Computed values

r²SCAN ΔSCF on r²SCAN+rVV10 geometries predicts that an N atom (in H3N2; bonded to H and N, and to 2 Cu of the surface) of the adsorbed product of the step N2H4 → NHNH2* + H* (N2H4 dissociates at a bond to H) on adsorbate-free Cu(111) (areal coverage of 1.14 per square nanometer) (remark: the product may have lower forms) has a BE(N 1s) relative to the Fermi edge with single-line experimental calibration of 398.59 eV.
r²SCAN ΔSCF on r²SCAN+rVV10 geometries gives an N atom (bonded to 2 C and Zr, and to Ta of the surface; N-C 1.47 to 1.48 Å, N-Zr 2.33 Å, N-surface Ta 2.33 Å; one of 2 alike) of intact adsorbed Zr(NEtMe)4 on clean cubic TaN(100) in a distorted geometry (areal coverage of 0.65 per square nanometer) (remark: its lab check passed, but had no case like this; the thin slab distorts; the surface is metastable, as it has a lower form; the slab is probably too thin, so it may be 0.4 eV off; the hole is probably overscreened in this small cell) a BE(N 1s) relative to the Fermi edge with single-line experimental calibration of 399.07 eV, a N 1s binding energy shift relative to the substrate peak of 0.65 eV and a final-state (screening) contribution to the N 1s binding energy shift from the substrate line of 1.11 eV.
r²SCAN ΔSCF on r²SCAN+rVV10 geometries gives a surface N atom (bonded to 5 Ti, and to Al of the adsorbate; 0.1 Å below the adsorbate-free surface's top heavy atom) beside the adsorbed product of the step AlMe2* → AlMe* + Me* (earlier: AlMe3 monomer dissociates at its bond to Me) on bare TiN(100) (coverage 0.86 per nm²) (remark: its lab check passed, but had no case like this; the program warned about the relaxation's electronic state; the product may have lower forms) a BE(N 1s) relative to the Fermi edge with single-line experimental calibration of 397.12 eV, a N 1s binding energy shift relative to the substrate peak of -0.10 eV, an initial-state N 1s chemical shift referenced to the substrate signal of -0.12 eV and a final-state (screening) contribution to the N 1s binding energy shift from the substrate line of 0.02 eV.
PBEsol ΔSCF on r²SCAN+rVV10 geometries predicts that an N atom (in CH6AlN2; bonded to H, N and Al; accepting 2 H bonds from N, donating an H bond to N) of the adsorbed product of the step N-AlMe2* + N2H4 → N-AlMe(NHNH2)* + CH4 (earlier: AlMe3 monomer binds at N-H and loses Me as CH4) on AlN (101̄0) face with all top aluminum sites singly occupied by NH₂ and all top nitrogen sites singly occupied by hydrogen (areal coverage of 1.08 per square nanometer) (remark: its lab check passed, but had no case like this; the product may have lower forms) has a N 1s core-level binding energy (CLBE, from the surface's pre-adsorption vacuum level, aligned to one measured peak) of 402.39 eV and a N 1s binding energy shift relative to the substrate peak of 1.45 eV.
PBEsol ΔSCF on r²SCAN+rVV10 geometries predicts that an N atom (in C2H6N; bonded to 2 C, and to 2 Zn of the surface) of the adsorbed product of the step Zr(NMe2)4 → Zr(NMe2)3* + NMe2* on bare w-ZnO(101̄0) (areal coverage of 0.75 per square nanometer) (remark: its lab check passed, but had no case like this; the product may have lower forms) has a N 1s core-level binding energy (CLBE, from the surface's pre-adsorption vacuum level, aligned to one measured peak) of 403.35 eV.
r²SCAN ΔSCF on r²SCAN+rVV10 geometries gives an N atom (in C4H12HfN2; bonded to 2 C and Hf) of the adsorbed product of the step Hf(NMe2)3* → Hf(NMe2)2* + NMe2* (earlier: Hf(NMe2)4 dissociates at its bond to NMe2) on clean a-InGaZnO₄ slab (areal coverage of 0.86 per square nanometer) (remark: its lab check passed, but had no case like this; one small patch, and a learned potential made the glass; the product may have lower forms) a N 1s core-level binding energy (CLBE, from the surface's pre-adsorption vacuum level, aligned to one measured peak) of 403.09 eV.
r²SCAN ΔSCF on r²SCAN+rVV10 geometries predicts that an N atom (bonded to 2 C and Hf) of intact adsorbed HfCp(NMe2)3 on pristine bixbyite-type In₂O₃(111) (areal coverage of 0.56 per square nanometer) (remark: its lab check passed, but had no case like this; at best metastable, as a reacted form is lower) has a N 1s core-level binding energy (CLBE, from the surface's pre-adsorption vacuum level, aligned to one measured peak) of 402.78 eV.
HSE06 ΔSCF on r²SCAN+rVV10 geometries gives an N atom (bonded to 2 H and N) of intact adsorbed N2H4 on clean (100) surface of germanium with p(2×2) ordering of buckled dimers (areal coverage of 0.78 per square nanometer) (remark: less sure, as electrons probably drifted into a level that the hole pulls down) a N 1s core-level binding energy (CLBE, from the surface's pre-adsorption vacuum level, aligned to one measured peak) of 405.42 eV.
PBEsol ΔSCF on r²SCAN+rVV10 geometries gives an N atom (in a molecule with no bond to the surface; bonded to 2 C and Ta; N-C 1.45 Å, N-Ta 1.98 Å) of intact adsorbed Ta(NMe2)5 on dimerized Si(100) (2×1) with a monolayer of H, one on each dimer atom (areal coverage of 0.85 per square nanometer) (remark: its lab check passed, but had no case like this) a N 1s core-level binding energy (CLBE, from the surface's pre-adsorption vacuum level, aligned to one measured peak) of 402.78 eV.
HSE06 ΔSCF on r²SCAN+rVV10 geometries gives an N atom (in C8H24N4Ta; bonded to 2 C and Ta, and to Ti of the surface; one of 3 alike) of the adsorbed product of the step Ta(NMe2)5 → Ta(NMe2)4* + NMe2* on clean (101)-oriented anatase-type TiO₂ surface (areal coverage of 0.86 per square nanometer) (remark: its lab check passed, but had no case like this; the product may have lower forms) a N 1s core-level binding energy (CLBE, from the surface's pre-adsorption vacuum level, aligned to one measured peak) of 403.78 eV.
PBEsol ΔSCF on r²SCAN+rVV10 geometries predicts that an N atom (bonded to 2 C and Hf, and to In of the surface) of intact adsorbed HfCp(NMe2)3 on clean (110)-oriented InP surface (areal coverage of 0.68 per square nanometer) (remark: its lab check passed, but had no case like this) has a N 1s core-level binding energy (CLBE, from the surface's pre-adsorption vacuum level, aligned to one measured peak) of 403.44 eV.
r²SCAN ΔSCF on r²SCAN+rVV10 geometries predicts that an N atom (in C6H18N3Ti; bonded to 2 C and Ti; one of 2 alike) of the adsorbed product of the step O-H* + Ti(NMe2)4 → O-Ti(NMe2)3* + HNMe2 on hydroxyl-covered β-Ga₂O₃(010) slab with 5.8 terminal and 5.8 bridging OH per nm² of surface (areal coverage of 0.73 per square nanometer) (remark: its lab check passed, but had no case like this; the product may have lower forms) has a N 1s core-level binding energy (CLBE, from the surface's pre-adsorption vacuum level, aligned to one measured peak) of 402.67 eV.
PBEsol ΔSCF on r²SCAN+rVV10 geometries predicts that an N atom (in C6H18N3Si; bonded to 2 C and Si, and to Pd of the surface; one of 2 alike) of reacted SiH(NMe2)3 (split into C6H18N3Si (on Pd) and H (on Pd)) on adsorbate-free Pd(111) (areal coverage of 0.95 per square nanometer) (remark: its lab check passed, but had no case like this; other products may be lower) has a BE(N 1s) relative to the Fermi edge with single-line experimental calibration of 398.77 eV.
HSE06 ΔSCF gives an added N atom (bonded to 1 O at 1.48 Å, 1 Ga at 1.85 Å, 1 Al at 1.89 Å and 1 In at 2.24 Å; 0.4 Å into the amorphous InGaZnO4 from the interface) at an O vacancy with 2 N in place of 2 O beside it (charge +2; 0.8 Å into the amorphous InGaZnO4 from the interface) in a stack of amorphous Al₂O₃/amorphous InGaZnO₄ heterostructure (remark: atoms' shifts narrowly missed their lab check; one small model of the interface; includes a wider rearrangement of the stack) a XPS binding energy of N 1s from the valence-band edge of amorphous InGaZnO₄, with single-line calibration to experiment of 396.11 eV.
r²SCAN ΔSCF on r²SCAN+rVV10 geometries predicts that a surface N atom (bonded to 2 Si, and to C of the adsorbate; 0.2 Å below the adsorbate-free surface's top heavy atom) beside reacted dicobalt hexacarbonyl tert-butylacetylene (split into C12H9Co2O6 (on N and Si) and H (on N)) on pristine β-Si₃N₄(0001) (areal coverage of 0.67 per square nanometer) (remark: its lab check passed, but had no case like this; the surface is metastable, as it has a lower form; other products may be lower) has a N 1s core-level binding energy (CLBE, from the surface's pre-adsorption vacuum level, aligned to one measured peak) of 404.03 eV, a N 1s binding energy shift relative to the substrate peak of 1.40 eV, an initial-state N 1s chemical shift referenced to the substrate signal of 1.56 eV and a final-state (screening) contribution to the N 1s binding energy shift from the substrate line of -0.16 eV.
PBEsol ΔSCF on r²SCAN geometries gives an N atom (bonded to 4 Ti at 2.02 to 2.17 Å and 1 Al at 2.06 Å; bonded to the added Al; 0.3 Å into the electrode from the electrode's outer plane) at Al on Ti's site (in the electrode's outer plane) in a stack of monoclinic HfO₂(010) sandwiched between TiN(001) electrodes with an excess of 7.5 O atoms/nm² (remark: atoms' shifts narrowly missed their lab check; one small model of the interface) a N 1s XPS peak position in binding energy (EF = 0, calibrated to one measured peak) of 396.36 eV, a N 1s binding energy shift with respect to the average peak position within the electrode without the defect of -0.93 eV, a N 1s core-level shift in the initial-state approximation, relative to the average for atoms inside the electrode in the absence of the defect of -0.98 eV and a contribution of final-state effects to the nitrogen 1s XPS shift from the mean peak position inside the electrode of the defect-free system of 0.05 eV.
r²SCAN ΔSCF on r²SCAN+rVV10 geometries gives an N atom (in C6H18HfN3; bonded to 2 C and Hf) of the adsorbed product of the step Hf(NMe2)4 → Hf(NMe2)3* + NMe2* on bare Ta(110) (coverage 0.81 per nm²) (remark: its lab check passed, but had no case like this; the product may have lower forms; the hole is probably overscreened in this small cell; a charge-transfer final state, so the main line may lie higher) a BE(N 1s) relative to the Fermi edge with single-line experimental calibration of 398.22 eV.
PBEsol ΔSCF on r²SCAN+rVV10 geometries gives an N atom (in C4H12NSi; bonded to 2 C and Si, and to Al of the surface) of reacted SiMe3(NMe2) (split into C4H12NSi (on Al and O) and CH3 (on Al)) on clean a-Al₂O₃ slab (areal coverage of 0.90 per square nanometer) (remark: its lab check passed, but had no case like this; one small patch, and a learned potential made the glass; other products may be lower) a N 1s core-level binding energy (CLBE, from the surface's pre-adsorption vacuum level, aligned to one measured peak) of 405.27 eV.
HSE06 ΔSCF on r²SCAN+rVV10 geometries predicts that an N atom (bonded to 2 C and Hf, and to Mg of the surface; one of 3 alike) of intact adsorbed Hf(NEtMe)4 on clean (100)-oriented MgO surface (areal coverage of 0.71 per square nanometer) (remark: its lab check passed, but had no case like this) has a N 1s core-level binding energy (CLBE, from the surface's pre-adsorption vacuum level, aligned to one measured peak) of 402.33 eV.
HSE06 ΔSCF on r²SCAN+rVV10 geometries predicts that a surface N atom (bonded to 3 Ga, and to Si of the adsorbate; 0.1 Å above the adsorbate-free surface's top heavy atom) beside reacted SiHMe3 (split into C2H7Si (on N) and CH3 (on Ga)) on clean (101̄0)-oriented GaN surface (areal coverage of 1.01 per square nanometer) (remark: its lab check passed, but had no case like this; other products may be lower) has a N 1s core-level binding energy (CLBE, from the surface's pre-adsorption vacuum level, aligned to one measured peak) of 402.37 eV and a N 1s binding energy shift relative to the substrate peak of 0.58 eV.
PBEsol ΔSCF on r²SCAN+rVV10 geometries gives an N atom (in C7H12HfNO; bonded to 2 C and Hf, and to Hf of the surface) of the adsorbed product of the step O-Hf(C5H5)(NMe2)2* + H2O → O-Hf(C5H5)(NMe2)(OH)* + HNMe2 (earlier: HfCp(NMe2)3 binds at O-H and loses NMe2 as HNMe2) on hydroxyl-covered monoclinic HfO₂(001) with a bridging OH density of 7.6 × 10¹⁴ cm⁻² (areal coverage of 0.95 per square nanometer) (remark: its lab check passed, but had no case like this; the product may have lower forms) a N 1s core-level binding energy (CLBE, from the surface's pre-adsorption vacuum level, aligned to one measured peak) of 403.00 eV.
r²SCAN ΔSCF on r²SCAN+rVV10 geometries gives an N atom (bonded to H and 2 C, and to W of the surface) of intact adsorbed HNMe2 on adsorbate-free W(110) (areal coverage of 0.88 per square nanometer) (remark: its lab check passed, but had no case like this) a BE(N 1s) relative to the Fermi edge with single-line experimental calibration of 400.08 eV.
r²SCAN ΔSCF on r²SCAN+rVV10 geometries predicts that an N atom (in C4H12N2Ti; bonded to 2 C and Ti; accepting an H bond from O; one of 2 alike) of the adsorbed product of the step O-H* + O-Ti(NMe2)3* → (O)2Ti(NMe2)2* + HNMe2 (earlier: Ti(NMe2)4 binds at O-H and loses NMe2 as HNMe2) on hydroxylated hexagonal La₂O₃(0001) with a surface OH concentration of 10.0 × 10¹⁴ cm⁻² (areal coverage of 0.83 per square nanometer) (remark: its lab check passed, but had no case like this; one of several forms of this termination; the surface is metastable, as it has a lower form; the product may have lower forms; a little less sure, as it converged slowly) has a N 1s core-level binding energy (CLBE, from the surface's pre-adsorption vacuum level, aligned to one measured peak) of 401.57 eV.
r²SCAN ΔSCF on r²SCAN+rVV10 geometries predicts that an N atom (in C9H17N2Zr; bonded to 2 C and Zr, and to Ti of the surface) of reacted ZrCp(NMe2)3 (split into C9H17N2Zr (on Si and Ti) and C2H6N (on Ti)) on bare C54-TiSi2(001) (coverage 0.64 per nm²) (remark: its lab check passed, but had no case like this; the thin slab distorts; the surface is metastable, as it has a lower form; other products may be lower) has a BE(N 1s) relative to the Fermi edge with single-line experimental calibration of 398.38 eV.